Li2AgIrCl6 in P-3m1 | hybrid DFT (HSE06) (remark: without LO-TO splitting) | highest Γ-point phonon frequency 360 cm-1
monoclinic Ca2SnF8 in C2/m, under +2.25% shear between [010] and [001] | DFT (PBEsol) (remark: without LO-TO splitting) | highest Γ-point phonon frequency 604 cm-1
orthorhombic MgTiN2 in Pmmn | PET-OMAD-S (machine-learned potential) (remark: without LO-TO splitting) | highest Γ-point phonon frequency 864 cm-1
orthorhombic Sc2HfTe4 in Cmmm, biaxial ε∥ = +1%, (001) plane | DFT (r2SCAN) (remark: without LO-TO splitting) | highest Γ-point phonon frequency 216 cm-1
tetragonal LiMg2AlSe4 in I-4 | optB88-vdW (remark: without LO-TO splitting) | highest Γ-point phonon frequency 384 cm-1
RbIF2 in P63/mmc, on the lattice of CsIF2 | DFT (r2SCAN) (remark: without LO-TO splitting) | highest Γ-point phonon frequency 451 cm-1
tetragonal PbNb2GaSb2 in P-4m2, in the GeNb2GaSb2 lattice | PET-OMat-S (machine-learned potential) (remark: without LO-TO splitting) | highest Γ-point phonon frequency 249 cm-1
tetragonal RuAl7 in P4/mmm | DFT (PBEsol) (remark: without LO-TO splitting) | highest Γ-point phonon frequency 358 cm-1
MnNi7 in Fm-3m | MACE-MPA-0 (machine-learned potential) (remark: without LO-TO splitting) | highest Γ-point phonon frequency 284 cm-1
rhombohedral In6AlAs6Sb in R3m | DFT (r2SCAN) (remark: without LO-TO splitting) | highest Γ-point phonon frequency 322 cm-1
cubic Co3PtN in Pm-3m, biaxial ε∥ = -2%, (001) plane | DFT (r2SCAN) (remark: without LO-TO splitting) | highest Γ-point phonon frequency 683 cm-1
chalcopyrite ZnSnP2 in I-42d | DFT (r2SCAN) (remark: without LO-TO splitting) | highest Γ-point phonon frequency 356 cm-1
tetragonal Ga2SiSe in I-42d, biaxial ε∥ = -0.5%, (100) plane | DFT (r2SCAN) (remark: without LO-TO splitting) | highest Γ-point phonon frequency 413 cm-1
SrRuTeO6 in P312, at 5 GPa | vdW-DF2 (remark: without LO-TO splitting) | highest Γ-point phonon frequency 639 cm-1
monoclinic Mg3ZnSeTe3 in Cm, biaxial ε∥ = +1.5%, (100) plane | DFT (PBEsol) (remark: without LO-TO splitting) | highest Γ-point phonon frequency 283 cm-1
Cd3Zn4Se7 in R3m, +1% biaxial strain in the (0001) plane | Stillinger-Weber (force field) (remark: without LO-TO splitting) | highest Γ-point phonon frequency 319 cm-1
rhombohedral Pb3CdS2Se2 in R-3m | MACE-MPA-0 (machine-learned potential) (remark: without LO-TO splitting) | highest Γ-point phonon frequency 239 cm-1
Mg2SnO4 in P-3m1 | DFT (r2SCAN) (remark: without LO-TO splitting) | highest Γ-point phonon frequency 741 cm-1
MgCd3Hg2Te6 in P3m1, +2.4% uniaxial strain along [1-100] | DFT (PBEsol) (remark: doubtful: differences from other cells or methods may come from unequal k-meshes, smearings or other settings; without LO-TO splitting) | highest Γ-point phonon frequency 255 cm-1
MgCu2SiSeTe3 in Cm, +0.75% biaxial strain in the (001) plane | DFT (r2SCAN) (remark: without LO-TO splitting) | highest Γ-point phonon frequency 365 cm-1
tetragonal Ti2ZnGa in P4/mmm | hybrid DFT (HSE06) (remark: without LO-TO splitting) | highest Γ-point phonon frequency 256 cm-1
orthorhombic Cu2GeTe3 in Imm2, -0.75% strain applied along the [001] axis | PET-OMat-S (machine-learned potential) (remark: without LO-TO splitting) | highest Γ-point phonon frequency 208 cm-1
rhombohedral NaScAg2Cl6 in R3 | DFT (r2SCAN) (remark: without LO-TO splitting) | highest Γ-point phonon frequency 284 cm-1
tetragonal CsAgPo in P4/nmm | PET-MAD-S 1.6 (machine-learned potential) (remark: without LO-TO splitting) | highest Γ-point phonon frequency 89 cm-1